Computed values

Task: estimate the DFT (r2SCAN) result for quadruple perovskite Cu$_{3}$CdFe$_{4}$O$_{12}$.
Answer: net moment 0.65 μB/atom

Q: What does DFT (r2SCAN) give for cubic RbEuNb$_{2}$O$_{6}$ (Fm-3m, No. 225)?
A: The net moment is 0.67 μB/atom.

Task: estimate the DFT (r2SCAN) result for LaNiMn2O6 (Immm).
Answer: net moment 0.00 μB/atom

Q: What does DFT (r2SCAN) give for monoclinic NiMn(PO$_{4}$)$_{2}$ (C2/m, No. 12)?
A: The net moment is 0.00 μB/atom.